First-principles data

[DFT (r2SCAN)] F at the Σ5 (210)[001] symmetric tilt grain boundary in bcc W, one solute atom per 0.90 nm² (remark: this method missed its lab check): segregation energy from a substitutional site in bulk W (negative if bound) (most stable site) = -3.45 eV
[DFT (r2SCAN)] magnesium segregated at the W(001)∥TiN(001) coincidence interface, substituting on the most compressed W site, one solute atom per 0.80 nm², matched at 8:9 surface cells, rotated by 45°, TiN strained by -0.2% and -0.2% (remark: not checked against measurements; an idealized interface, with no sites tried inside the TiN): segregation energy from a substitutional site in bulk W (negative if bound) = -1.32 eV